First-principles data

compound & case & theory & remark & apparent barrier (transition state vs. separated reactants) [eV] \\
\hline
methylated amorphous SiO$_2$ with 2.8 Si-CH$_3$/nm² and 1.4 OH/nm² (model of SiOCH) & reaction O-[C3H9Si]* + Ru(acac)3 → O-Ru(acac)2* + [C3H9Si]acac (Ru(acac)3 = tris(acetylacetonato)ruthenium) at a full inhibitor layer of (dimethylamino)trimethylsilane (bound by SiMe3(NMe2) + H* → SiC3H9* + C2H7N; 0.7 per nm²), 1.45 nm² of surface per supercell & r2SCAN+rVV10 & not checked against measurements; a higher saddle may lie on the way; from a constrained structure, not a true saddle; one patch of a glass that a learned potential made; the slab may have a lower form & 1.67 \\